Calculated properties

ordered Sn0.25Ge0.5625Si0.1875 (P1, #1), neutral interstitial Si, 32-atom supercell, referenced to the pure elements | LDA (remark: doubtful: it includes the strain energy of another functional's geometry) | ΔE_f 1.8 eV
MgZnHg4Se6 (Cm, #8) | r2SCAN (remark: doubtful: the gap is so narrow that the bands may be inverted) | electron band mass 0.03 m0